Compound	Theory	Remark	Result
one Bi atom on free-standing monolayer 1H-TaS2 with O in place of one S of the upper face	RPBE on rev-vdW-DF2 geometries	the same calculation in r2SCAN+rVV10 missed its lab check	saddle-point energy for permeation relative to the free atom 3.42 eV; energy at the through-sheet saddle point with respect to an adatom on the defect-free sheet 4.86 eV
In single atom + V_Se(top) + V_Se(bottom), same column, in free-standing 1H-WSe2 monolayer	HSE06+rVV10 on r²SCAN+rVV10 geometries	the same calculation in r2SCAN+rVV10 missed its lab check; the saddle is unconfirmed	saddle-point energy for permeation relative to the free atom 0.65 eV; energy at the through-sheet saddle point with respect to an adatom on the defect-free sheet 1.53 eV
one Ni atom on free-standing monolayer 1H-MoS2 with two neighbouring S vacancies in the upper face	RPBE on r²SCAN+rVV10 geometries	the same calculation in r2SCAN+rVV10 missed its lab check; the top is a crossing of two electronic states	saddle-point energy for permeation relative to the free atom -0.44 eV; energy at the through-sheet saddle point with respect to an adatom on the defect-free sheet 2.21 eV
one Ni atom on free-standing monolayer 1H-WSe2 with O in place of one Se of the upper face	RPBE on r²SCAN+rVV10 geometries	the same calculation in r2SCAN+rVV10 missed its lab check	saddle-point energy for permeation relative to the free atom 0.62 eV; energy at the through-sheet saddle point with respect to an adatom on the defect-free sheet 2.63 eV
single V atom on freestanding monolayer 1H-MoS2 with one Mo and three adjacent S atoms removed from the upper face	HSE06+rVV10 on r²SCAN+rVV10 geometries	the same calculation in r2SCAN+rVV10 missed its lab check; the top is a crossing of two electronic states	saddle-point energy for permeation relative to the free atom -5.63 eV; energy at the through-sheet saddle point with respect to an adatom on the defect-free sheet -3.63 eV
one Ir atom on free-standing monolayer 1H-MoTe2 with O in place of one Te of the upper face	HSE06+rVV10 on r²SCAN+rVV10 geometries	the same calculation in r2SCAN+rVV10 missed its lab check; may not be converged	saddle-point energy for permeation relative to the free atom -3.26 eV; energy at the through-sheet saddle point with respect to an adatom on the defect-free sheet 0.11 eV
Cr adatom on free-standing 1L 1H-WS2 with one top-face S atom exchanged for O	rev-vdW-DF2 on r²SCAN+rVV10 geometries	the same calculation in r2SCAN+rVV10 missed its lab check; the path crosses beside the opening	saddle-point energy for permeation relative to the free atom 1.60 eV; energy at the through-sheet saddle point with respect to an adatom on the defect-free sheet 2.68 eV
single Ir atom on free-standing monolayer 1H-MoS2 doped with O at both S sites of one column	HSE06+rVV10 on r²SCAN+rVV10 geometries	the same calculation in r2SCAN+rVV10 missed its lab check	saddle-point energy for permeation relative to the free atom 0.09 eV; energy at the through-sheet saddle point with respect to an adatom on the defect-free sheet 3.12 eV
Ti adatom on free-standing 1L 1H-WSe2 with one top-face Se atom exchanged for O	r²SCAN+rVV10	this method missed its lab check	saddle-point energy for permeation relative to the free atom -0.60 eV; energy at the through-sheet saddle point with respect to bulk titanium 4.28 eV; energy at the through-sheet saddle point with respect to an adatom on the defect-free sheet 0.95 eV
Ru/GaSe monolayer with one upper-face Se monovacancy (one Ru atom, no substrate)	r²SCAN+rVV10	this method missed its lab check; the highest hop lies on one face, not in the crossing	saddle-point energy for permeation relative to the free atom -1.71 eV; energy at the through-sheet saddle point with respect to bulk ruthenium 4.96 eV; energy at the through-sheet saddle point with respect to an adatom on the defect-free sheet -0.31 eV
one N atom on free-standing pristine graphene	RPBE-D3(0) on r²SCAN+rVV10 geometries	r2SCAN+rVV10 missed the one such barrier measured; bonds of the sheet break open; partly strain, at r2SCAN+rVV10's lattice constant	saddle-point energy for passage through the sheet relative to the isolated atom 3.56 eV; energy relative to ½ N2 (at the transition state for passing through) 8.59 eV
single N atom on a pristine freestanding h-BN monolayer	rev-vdW-DF2 on r²SCAN+rVV10 geometries	r2SCAN+rVV10 missed the one such barrier measured; bonds of the sheet break open; changing places with one of the sheet's atoms may be far easier; changing places with one of the sheet's atoms is probably far easier; partly strain, at r2SCAN+rVV10's lattice constant	saddle-point energy for passage through the sheet relative to the isolated atom 1.76 eV; energy relative to ½ N2 (at the transition state for passing through) 6.88 eV
1T-PtSe2 monolayer, free-standing, with one top-side Se point vacancy and one Cr atom	HSE06+rVV10 on r²SCAN+rVV10 geometries	the same calculation in r2SCAN+rVV10 missed its lab check	saddle-point energy for permeation relative to the free atom -1.29 eV; energy at the through-sheet saddle point with respect to an adatom on the defect-free sheet 0.23 eV
one rhenium atom on free-standing monolayer 1H-MoS2 with a vacancy of one molybdenum and all its six sulfur neighbours	r²SCAN+rVV10	this method missed its lab check; includes a lasting relaxation of the sheet; the empty opening is metastable; a second code binds it more weakly	saddle-point energy for permeation relative to the free atom -7.40 eV
single Ti adatom on a free-standing pristine 1H-MoS2 monolayer	HSE06+rVV10 on r²SCAN+rVV10 geometries	the same calculation in r2SCAN+rVV10 missed its lab check	saddle-point energy for permeation relative to the free atom -0.46 eV
one Mo atom on defective free-standing monolayer 1H-MoS2 (a single V_S in the upper face) under 4% biaxial tension	RPBE on r²SCAN+rVV10 geometries	the same calculation in r2SCAN+rVV10 missed its lab check; the top is a crossing of two electronic states; a lower path may be missing	saddle-point energy for permeation relative to the free atom -1.32 eV; energy at the through-sheet saddle point with respect to an adatom on the defect-free sheet -0.22 eV
Co adatom on a free-standing h-BN monolayer with a 21.8° 5-7 grain boundary with N-N bonds	rev-vdW-DF2 on r²SCAN+rVV10 geometries	the same calculation in r2SCAN+rVV10 missed its lab check; the highest hop lies on one face, not in the crossing	saddle-point energy for permeation relative to the free atom 0.38 eV; energy at the through-sheet saddle point with respect to an adatom on the defect-free sheet 0.94 eV
one Ni atom on unsupported 1T-PtSe2 monolayer with one missing Pt atom	rev-vdW-DF2 on r²SCAN+rVV10 geometries	the same calculation in r2SCAN+rVV10 missed its lab check	saddle-point energy for permeation relative to the free atom -3.55 eV
one Ta atom on a free-standing trigonal-prismatic (1H) MoS2 monolayer missing two adjacent S atoms from its upper face	HSE06+rVV10 on r²SCAN+rVV10 geometries	the same calculation in r2SCAN+rVV10 missed its lab check	saddle-point energy for permeation relative to the free atom -4.40 eV; energy at the through-sheet saddle point with respect to an adatom on the defect-free sheet -1.48 eV
single Al atom on free-standing monolayer 1H-MoS2 with a V_MoS3 vacancy complex (one Mo and three neighbouring S, cut from the upper face)	RPBE on r²SCAN+rVV10 geometries	the same calculation in r2SCAN+rVV10 missed its lab check; the top is a crossing of two electronic states	saddle-point energy for permeation relative to the free atom -3.45 eV; energy at the through-sheet saddle point with respect to an adatom on the defect-free sheet -2.46 eV
Cr/GaSe monolayer with one upper-face Se monovacancy (one Cr atom, no substrate)	HSE06+rVV10 on r²SCAN+rVV10 geometries	the same calculation in r2SCAN+rVV10 missed its lab check; the highest hop lies on one face, not in the crossing	saddle-point energy for permeation relative to the free atom -0.90 eV; energy at the through-sheet saddle point with respect to an adatom on the defect-free sheet -0.19 eV
1T-SnS2 monolayer, free-standing, with one top-side S point vacancy and one Sr atom	rev-vdW-DF2 on r²SCAN+rVV10 geometries	the same calculation in r2SCAN+rVV10 missed its lab check; the highest hop lies on one face, not in the crossing	saddle-point energy for permeation relative to the free atom -3.16 eV; energy at the through-sheet saddle point with respect to an adatom on the defect-free sheet 0.57 eV
one In atom on suspended single-layer 1T-TiS2 with a closest-spaced pair of V_S, one per face	HSE06+rVV10 on r²SCAN+rVV10 geometries	the same calculation in r2SCAN+rVV10 missed its lab check; includes a lasting relaxation of the sheet; the empty opening is metastable	saddle-point energy for permeation relative to the free atom -1.37 eV; energy at the through-sheet saddle point with respect to an adatom on the defect-free sheet 1.41 eV
single Pt atom on free-standing monolayer 1H-MoS2 doped with O at both S sites of one column	rev-vdW-DF2 on r²SCAN+rVV10 geometries	the same calculation in r2SCAN+rVV10 missed its lab check	saddle-point energy for permeation relative to the free atom 1.05 eV; energy at the through-sheet saddle point with respect to an adatom on the defect-free sheet 4.13 eV
Cu adatom on porous free-standing graphene lacking one six-atom ring, the 6 dangling-bond edge atoms each capped by one H	rev-vdW-DF2 on r²SCAN+rVV10 geometries	the same calculation in r2SCAN+rVV10 missed its lab check; the top is a crossing of two electronic states	saddle-point energy for permeation relative to the free atom 0.32 eV; energy at the through-sheet saddle point with respect to an adatom on the defect-free sheet 0.71 eV
one C atom interacting with a free-standing 1H-WS2 monolayer containing one V_S on its top face	HSE06-D3(BJ) on r²SCAN+rVV10 geometries	r2SCAN+rVV10 missed the one such barrier measured; bonds of the sheet break open; partly strain, at r2SCAN+rVV10's lattice constant	saddle-point energy for passage through the sheet relative to the isolated atom -1.88 eV
Sc/1H-NbS2 monolayer with one upper-face S monovacancy (one Sc atom, no substrate)	RPBE on rev-vdW-DF2 geometries	the same calculation in r2SCAN+rVV10 missed its lab check	saddle-point energy for permeation relative to the free atom -3.04 eV; energy at the through-sheet saddle point with respect to an adatom on the defect-free sheet 3.12 eV
Ta adatom on free-standing 1L 1H-WSe2 with one top-face Se atom exchanged for O	r²SCAN+rVV10	this method missed its lab check; the highest hop lies on one face, not in the crossing	saddle-point energy for permeation relative to the free atom -1.40 eV; energy at the through-sheet saddle point with respect to bulk tantalum 6.90 eV; energy at the through-sheet saddle point with respect to an adatom on the defect-free sheet 0.59 eV
one Zr atom on free-standing monolayer 1H-MoS2 with Nb in place of one Mo	RPBE on r²SCAN+rVV10 geometries	the same calculation in r2SCAN+rVV10 missed its lab check	saddle-point energy for permeation relative to the free atom -0.27 eV; energy at the through-sheet saddle point with respect to an adatom on the defect-free sheet 2.26 eV
one Na atom on free-standing monolayer 1H-TaS2 with one S vacancy in the upper face	rev-vdW-DF2	the same calculation in r2SCAN+rVV10 missed its lab check	saddle-point energy for permeation relative to the free atom 2.18 eV; energy at the through-sheet saddle point with respect to bulk sodium 3.20 eV; energy at the through-sheet saddle point with respect to an adatom on the defect-free sheet 5.20 eV
one Zn atom on free-standing monolayer 1T-SnS2 with one S vacancy in the upper face	rev-vdW-DF2 on r²SCAN+rVV10 geometries	the same calculation in r2SCAN+rVV10 missed its lab check; may not be converged	saddle-point energy for permeation relative to the free atom 0.11 eV; energy at the through-sheet saddle point with respect to an adatom on the defect-free sheet 0.98 eV
single Na atom on freestanding pristine monolayer 1T-HfSe2	rev-vdW-DF2 on r²SCAN+rVV10 geometries	the same calculation in r2SCAN+rVV10 missed its lab check; may not be converged	saddle-point energy for permeation relative to the free atom 1.95 eV